HSE06-D3(BJ) on r²SCAN+rVV10 geometries gives atomic fluorine (one atom) on free-standing pristine ML 1H-WS2 (translocation transition state) a total spin magnetic moment of 1 Bohr magnetons and a calculated E_g at Γ (81-atom periodic sheet) of 0.84 eV.

HSE06 predicts that Pd on Mo's site in free-standing monolayer 2H-MoTe2 (remark: the spin is unsure; may be a broken-symmetry spin state; such sites, shapes and spins missed their lab check) has a total spin moment, charge state +2 of 0.0 Bohr magnetons and a total spin moment, charge state 0 of 2 Bohr magnetons.

RPBE-D3(0) on r²SCAN+rVV10 geometries gives an isolated NO molecule on defect-free, free-standing hexagonal bilayer SiO2 (in its well within the opening) a total spin magnetic moment of 1 Bohr magnetons.

HSE06 gives an N dangling bond (backed by three Ga) near the interface of SiO2 on GaN(1-100) (distance from interface 1 into the GaN: 1.0 Å) (remark: one site in one model) a total spin magnetization in charge state -1 of 0.00 Bohr magnetons, a shortest interatomic distance from the N atom to a bonded neighbour, Ga, charge state -1 of 1.846 angstrom and a q_IAO(N), charge state -1 of -0.92 e.

HSE06 gives missing N atom near the interface of a Si2N2O film on Si(001) (d = 0.4 Å into Si from interface 2, 3 bonded Si neighbours) (remark: one site in one model) a total spin magnetization in charge state 0 of 1 Bohr magnetons, a minimum Si–Si distance across the vacancy (q = 0) of 2.49 angstrom and a largest atomic Hirshfeld spin population, on Si, charge state 0 of 0.36 Bohr magnetons.

HSE06 predicts that V_O defect in the interface region of Al2O3 on Al0.25Ga0.75N(0001) (2.7 Å into amorphous Al2O3 from interface 1 (Ga face, (0001), of Al0.25Ga0.75N), site bonded to 4 Al) (remark: one site in one model) has a total spin magnetization in charge state +2 of 0.00 Bohr magnetons and a minimum Al–Al distance across the vacancy (q = +2) of 2.68 angstrom.

HSE06 predicts that interstitial-type H defect near the boundary of non-crystalline Hf0.5Zr0.5O2 on non-crystalline SiO2 (on the a-Hf0.5Zr0.5O2 side, 4.5 Å from interface 1, bonds: 1 O at charge +2, 1 Hf and 1 Zr at charge -2) (remark: one site in one model) has a total spin magnetization in charge state +1 of 0.00 Bohr magnetons, a shortest interatomic distance from the H atom to a bonded neighbour, O, charge state +1 of 0.969 angstrom and a q_IAO(H), charge state +1 of 0.40 e.

HSE06 gives interstitial-type H defect near the boundary of non-crystalline Al2O3 on non-crystalline In3GaZn2O8 (on the a-Al2O3 side, 0.5 Å from interface 2, bonds: 1 O at charge +1, 1 In and 1 Zn at charge -1) (remark: one site in one model; its depth differs with its charge) a total spin magnetization in charge state +1 of 0.00 Bohr magnetons, a shortest interatomic distance from the H atom to a bonded neighbour, O, charge state +1 of 0.989 angstrom and a q_IAO(H), charge state +1 of 0.36 e.

HSE06 predicts that an adatom of Ti on free-standing monolayer 1T-SnSe2 (remark: the same atoms are lower as another defect; such sites, shapes and spins missed their lab check) has a total spin moment, charge state +2 of 0.0 Bohr magnetons, a d_min(Ti–Se) in charge state +2 of 2.38 angstrom, a Ti atom height h relative to the outer atomic plane of the sheet at charge +2 of 0.54 angstrom, a Bader charge on Ti (q = +2) of 1.55 e, a total spin moment, charge state +1 of 1 Bohr magnetons and a d_min(Ti–Se) in charge state +1 of 2.37 angstrom.

HSE06 predicts that chlorine atom replacing selenium in a free-standing 1T-PtSe2 monolayer (remark: the spin is unsure; may be a broken-symmetry spin state; such sites, shapes and spins missed their lab check) has a total spin moment, charge state -1 of 0.0 Bohr magnetons.

HSE06 predicts that V_O defect in the interface region of Al2O3 on GaN(0001) (Ga-face (0001) GaN/amorphous Al2O3 interface 1, 0.8 Å on the a-Al2O3 side, bonded to 2 Al + 1 Ga) (remark: one site in one model) has a total spin magnetization in charge state +1 of 1 Bohr magnetons, a minimum Al–Al distance across the vacancy (q = +1) of 3.10 angstrom and a largest atomic Hirshfeld spin population, on Ga, charge state +1 of 0.41 Bohr magnetons.

HSE06 predicts that N-decorated O vacancy near the interface of amorphous Al2O3 on amorphous InGaZnO4 (2.0 Å from interface 2 on the amorphous Al2O3 side) (remark: one site in one model; its depth differs with its charge) has a total spin magnetization in charge state +3 of 2 Bohr magnetons, a shortest interatomic distance from the N atom to a bonded neighbour, O, charge state +3 of 1.242 angstrom, a q_IAO(N), charge state +3 of -0.09 e and a largest atomic Hirshfeld spin population, on N, charge state +3 of 1.12 Bohr magnetons.

HSE06 gives an interface-adjacent O vacancy in the SiO2/4H-SiC(11-20) heterostructure (site in the amorphous SiO2 film, 1.7 Å off interface 2, CN = 2 (Si)) (remark: one site in one model; the defect moves or rebonds away from this site) a total spin magnetization in charge state +1 of 1 Bohr magnetons, a minimum Si–Si distance across the vacancy (q = +1) of 3.50 angstrom and a largest atomic Hirshfeld spin population, on Si, charge state +1 of 0.54 Bohr magnetons.

HSE06 gives near-interface V_O, monoclinic HfO2(001) on amorphous SiO2 (site in the amorphous SiO2 film, 4.6 Å off interface 2, CN = 2 (Si)) (remark: one site in one model) a total spin magnetization in charge state 0 of 0.00 Bohr magnetons and a minimum Si–Si distance across the vacancy (q = 0) of 2.37 angstrom.

HSE06 gives N-decorated O vacancy near the interface of amorphous HfO2 on amorphous InGaZn4O7 (0.9 Å from interface 2 on the amorphous InGaZn4O7 side) (remark: one site in one model) a total spin magnetization in charge state +3 of 0.00 Bohr magnetons, a shortest interatomic distance from the N atom to a bonded neighbour, O, charge state +3 of 1.412 angstrom and a q_IAO(N), charge state +3 of -0.25 e.

HSE06 predicts that interstitial lithium within the layer of free-standing single-layer 2H-WSe2 (remark: the same atoms are lower as another defect; the spin is unsure; such sites, shapes and spins missed their lab check) has a total spin moment, charge state 0 of 3 Bohr magnetons and a total spin moment, charge state -1 of 2 Bohr magnetons.

HSE06 predicts that vanadium on Hf's site beside a vacancy of S in free-standing monolayer 1T-HfS2 (remark: such sites, shapes and spins missed their lab check) has a total spin moment, charge state 0 of 3 Bohr magnetons, a d_min(V–S) in charge state 0 of 2.42 angstrom and a Bader charge on V (q = 0) of 1.34 e.

HSE06 gives H-decorated O vacancy near the interface of amorphous HfO2 on amorphous Al2O3 (0.1 Å from interface 1 on the amorphous Al2O3 side) (remark: one site in one model; the passivant doesn't stay bonded at the defect) a total spin magnetization in charge state +2 of 1 Bohr magnetons, a shortest interatomic distance from the H atom to a bonded neighbour, O, charge state +2 of 0.994 angstrom, a q_IAO(H), charge state +2 of 0.33 e and a largest atomic Hirshfeld spin population, on Hf, charge state +2 of 0.48 Bohr magnetons.

HSE06 gives vacant O site near the boundary between non-crystalline HfO2 and non-crystalline In2O3 (site in the amorphous In2O3 film, 6.5 Å off interface 2, CN = 4 (In)) (remark: one site in one model) a total spin magnetization in charge state 0 of 0.00 Bohr magnetons and a minimum In–In distance across the vacancy (q = 0) of 3.01 angstrom.

RPBE-D3(0) on r²SCAN+rVV10 geometries predicts that one H atom on free-standing pristine hexagonal bilayer SiO2 (where it lands) has a total spin magnetic moment of 1 Bohr magnetons.

HSE06 predicts that In_Bi in free-standing monolayer BiOCl (remark: such sites, shapes and spins missed their lab check) has a total spin moment, charge state +2 of 0.0 Bohr magnetons, a d_min(In–O) in charge state +2 of 2.14 angstrom, a Bader charge on In (q = +2) of 1.87 e, a total spin moment, charge state 0 of 0.0 Bohr magnetons, a d_min(In–O) in charge state 0 of 2.22 angstrom and a Bader charge on In (q = 0) of 1.92 e.

HSE06 predicts that a Si dangling bond (backed by three Si, a model of the Pb1 centre) near the interface of SiO2 on a Si(001) substrate (in the silicon, 0.7 Å away from interface 2) (remark: one site in one model) has a total spin magnetization in charge state +1 of 0.00 Bohr magnetons, a d_min of the Si atom (bond to Si, q = +1) of 2.3 angstrom and a q_IAO(Si), charge state +1 of 0.15 e.

HSE06 gives oxygen vacancy with incorporated sulfur near the interface of amorphous SiO2 on amorphous InGaZnO4, model 2 (1.2 Å from interface 1 on the amorphous InGaZnO4 side) (remark: one site in one model) a total spin magnetization in charge state 0 of 0.00 Bohr magnetons, a shortest interatomic distance from the S atom to a bonded neighbour, Zn, charge state 0 of 2.213 angstrom and a q_IAO(S), charge state 0 of -0.69 e.

HSE06 gives N-decorated O vacancy near the interface of amorphous Al2O3 on amorphous InGaZn4O7 (1.9 Å from interface 1 on the amorphous Al2O3 side) (remark: one site in one model; its depth differs with its charge) a total spin magnetization in charge state +2 of 1 Bohr magnetons, a shortest interatomic distance from the N atom to a bonded neighbour, O, charge state +2 of 1.325 angstrom, a q_IAO(N), charge state +2 of -0.41 e and a largest atomic Hirshfeld spin population, on N, charge state +2 of 0.55 Bohr magnetons.